- MgHg2ZnTe4 (space group R3m): PET-OMAD-S (machine-learned potential) ΔEf -0.36 eV per atom
- Sr2LuFeO6 (space group Fm-3m, No. 225): r2SCAN meta-GGA (remark: not the ground state) ΔEf -2.75 eV per atom
- Cd2SnSiP4 (space group I-42m, No. 121): HSE06 hybrid DFT ΔEf -0.17 eV per atom
- Sr2OS (space group R-3m): optB88-vdW ΔEf -2.86 eV per atom
- SnIn2GeN4 (space group I-42m, No. 121): HSE06 hybrid DFT ΔEf 0.28 eV per atom
- ZrRhP (space group F-43m, No. 216): RPA@r2SCAN ΔEf -1.06 eV per atom
- SnGe4Se6 (space group C2/m, No. 12): DFT (PBEsol) ΔEf -0.26 eV per atom
- ordered Ta0.2Nb0.8N (space group P-6m2, No. 187): HSE06 hybrid DFT ΔEf -1.29 eV per atom
- Nb2S5 (space group C2/c): vdW-DF2 (remark: doubtful: it includes the strain energy of another functional's geometry) ΔEf -1.13 eV per atom
- Ta2Nb2VN5 (space group P3m1, No. 156): PET-OMAD-S (machine-learned potential) ΔEf -1.33 eV per atom
- W3Si4 (space group I4/mmm, No. 139): HSE06 hybrid DFT ΔEf -0.31 eV per atom
- CaLa2CuAl3Ge2 (space group Amm2): HSE06 hybrid DFT ΔEf -0.62 eV per atom
- TaWMo2C4 (space group P3m1, No. 156): PET-OMat-S (machine-learned potential) ΔEf -0.23 eV per atom
- HfZrS3Te (space group P3m1, No. 156): r2SCAN meta-GGA (remark: doubtful: it includes the strain energy of another functional's geometry) ΔEf -1.61 eV per atom
- BaSr4N2Te2 (space group C2/m, No. 12): MS-B86bl ΔEf -0.98 eV per atom
- AlB2-type YB2 (space group P6/mmm, No. 191): DFT-LDA ΔEf -0.64 eV per atom
- TaPt (space group P4/nmm, No. 129): MS-PBEl ΔEf -0.65 eV per atom
- CdGaAsS (space group R3m, No. 160): HSE06 hybrid DFT ΔEf -0.61 eV per atom
- AlInSSe2 (space group Cc, No. 9): RPA@r2SCAN ΔEf -0.93 eV per atom
- Ba3SiSe4O (space group R3m, No. 160): MACE-MPA-0 (machine-learned potential) ΔEf -1.80 eV per atom
- SrNb2O6 (space group Pbam, No. 55): r2SCAN meta-GGA ΔEf -3.11 eV per atom
- TiVMo2N2 (space group Imm2): DFT (PBEsol) ΔEf -0.84 eV per atom
- pyrochlore-type In2Si2O7: DFT (PBEsol) ΔEf -2.26 eV per atom
- LaNaOSe (space group P4/nmm): SevenNet-l3i5 (machine-learned potential) ΔEf -2.31 eV per atom
- Hf2CrN (space group Immm, No. 71): HSE06 hybrid DFT (remark: doubtful: it relaxed to a cell whose proportions differ from the given one's by over 8%) ΔEf -0.66 eV per atom
- In3B2P2As3 (space group R3m, No. 160): r2SCAN meta-GGA ΔEf 0.09 eV per atom
- Hf2ZrN (space group C2): HSE06 hybrid DFT ΔEf -1.02 eV per atom
- CaCdAg4 (space group F-43m): rSCAN ΔEf -0.20 eV per atom
- Cs3TeO4F (space group P-43m, No. 215): DFT (PBEsol) ΔEf -1.73 eV per atom
- Ga4BSb5 (space group Imm2, No. 44): r2SCAN+rVV10 ΔEf -0.04 eV per atom
- ordered Ba0.25Ca0.75Pb2 (space group R32, No. 155): r2SCAN meta-GGA ΔEf -0.29 eV per atom
- Ca3LaCd4Si4 (space group C2/m, No. 12): DFT (PBEsol) ΔEf -0.41 eV per atom